Calculated properties

## Pd4Zn9 (I-42m)
DFT-r2SCAN results
net moment: 0.00 μB per atom

## Sr3Nd2Sn4 (P21/c)
DFT-r2SCAN results
remark: 4f moments left out
net moment: 0.00 μB per atom

## Sr4RuPd (C2/c)
DFT-r2SCAN results
remark: the magnetic order is undecided
net moment: 0.10 μB per atom

## TiSnSb (Fddd)
DFT-r2SCAN results
net moment: 0.00 μB per atom

## HfSb (Cmcm)
vdW-DF-cx results
net moment: 0.00 μB per atom

## MgB2C2 (Pnnm)
r2SCAN+rVV10 results
net moment: 0.00 μB per atom

## ZnInGaO4 (R3m)
HSEsol results
net moment: 0.00 μB per atom

## ScGeTe4 (Cmc21)
r2SCAN+D4 results
net moment: 0.00 μB per atom